Simulation summary

At the hybrid DFT (HSE06) level, Al$_3$As$_4$In$_3$P$_2$ (space group #8) (P = 0.5 GPa) shows a calculated smallest direct gap of 1.714 eV.